Calculated properties

LAK gives C40 tantalum disilicide (remark: not checked against measurements) a specific Sharvin conductance, (0001) plane of 0.339 ×10¹⁵ S/m², a specific Sharvin conductance, (101̄0) plane of 0.366 ×10¹⁵ S/m², a specific Sharvin conductance, (112̄0) plane of 0.385 ×10¹⁵ S/m², a specific Sharvin conductance, (101̄1) plane of 0.391 ×10¹⁵ S/m² and a mean ballistic G/A, averaged over all planes of 0.384 ×10¹⁵ S/m². rev-vdW-DF2 gives Rh in place of one Si atom 4.5 Å below the Si-terminated CoSi2(111) surface a Rh height above the topmost atoms of the clean surface of -4.52 Å, a deviation of the rhodium atom from the regular lattice position of 0.02 Å, a shortest Rh–Co distance of 2.35 Å, a shortest Rh–Si distance of 2.68 Å, a QTAIM charge of Rh of -0.33 e and a maximum host-atom displacement of 0.06 Å. binary-encounter-Bethe (BEB) theory on Hartree-Fock orbitals with an ωB97M-V threshold gives gaseous CoF2Cl (name: chlorodifluorocobalt) (remark: not checked against measurements; Hartree-Fock's electronic state may differ from DFT's) an electron-impact ionization rate constant (Maxwellian EEDF, T_e = 2 eV) of 4.2e-17 m³/s, an electron-impact ionization rate constant (Maxwellian EEDF, T_e = 3 eV) of 5.4e-16 m³/s, an electron-impact ionization rate constant (Maxwellian EEDF, T_e = 5 eV) of 5.1e-15 m³/s and an electron-impact ionization rate constant (Maxwellian EEDF, T_e = 10 eV) of 3.5e-14 m³/s. r2SCAN on r2SCAN+rVV10 geometries predicts that an O atom (in C2H5O3Zn; bonded to 2 O) of the adsorbed product of the step O-ZnEt* + O3 → O-Zn(CH2CH2-OOOH)* (earlier: ZnEt2 binds at O-H and loses Et as C2H6) on hydroxylated wurtzite ZnO(0001) (5.6 bridging OH/nm²) (adsorbate coverage of 0.92 per nm²) (remark: the slab has an unscreened polarization field; the product may have lower forms) has a Bader effective charge of oxygen in the ground state of -0.15 e. r2SCAN+rVV10 predicts that t-phase ZrO₂ (space group P42/nmc) with 6.25 cation% Ge (+3% biaxial strain relative to the polar phase's (001) plane, lowest-energy orientation for this phase, one Zr₃₀Ge₂O₆₄ SQS cell) (remark: not checked against measurements; the tetragonal cell is distorted, and is tetragonal only on average) has a direction-averaged optical permittivity of 4.78. DD-RSH-CAM predicts that Sr on C's site in 4H-SiC (space group P63mc) (on the 2a site with 4 Si neighbours at a mean 1.89 Å) (remark: a lower state may be missing) has a transition level ε(+3/+2) measured from the VBM of 1.64 eV, a transition level ε(+3/+2) measured down from the CBM of 1.69 eV, a transition level ε(+2/+1) measured from the VBM of 2.10 eV, a transition level ε(+2/+1) measured down from the CBM of 1.24 eV, a transition level ε(+1/−1) measured from the VBM of 2.80 eV and a transition level ε(+1/−1) measured down from the CBM of 0.54 eV. r2SCAN gives an H atom (of a hydroxyl; nearest O at 1.002 and 1.62 Å; its O has Zn at 2.01 Å (which has 4 O), Zn at 2.02 Å (5 O), In at 2.17 Å (6 O)) at an O vacancy holding two H (charge +2; as one H on metal and a hydroxyl; the missing O was bonded to 1 In, 1 Ga and 1 Zn; nearest metals Ga at 1.8 Å, In at 2.4 Å, Zn at 2.5 Å, Zn at 3.0 Å and Ga at 3.6 Å) in a-InGaZnO₄ (remark: such values missed their lab check, which had only other elements; a learned potential made the glass) a ²H QCC (C_Q) of 0.186 MHz and an asymmetry parameter of the nuclear quadrupole interaction of 0.02. ωB97M-V//r2SCAN+rVV10 gives the reaction N-H* + Mo(NtBu)2(NMe2)2 → N-Mo(NtBu)(NHtBu)(NMe2)2* (Mo(NtBu)2(NMe2)2 = bis(tert-butylimido)bis(dimethylamido)molybdenum) on NH₂/NH₃-terminated AlN(0001), with NH₂ on 3/4 and NH₃ on 1/4 of the topmost Al atoms (in-plane cell area 1.00 nm²) (remark: r2SCAN+rVV10 missed its lab check on barriers; a lower path may exist; crowded by its periodic images; the polar slab has an unscreened field; the saddle may be that of another motion) a transition-state energy relative to the adsorbed state of 2.11 eV and an E_TS relative to the separated reactants of 1.03 eV.